Computed values

compound, symmetry, functional, formation energy [eV/atom]
Au6TeSe6, R-3m, DFT-PBEsol, 0.14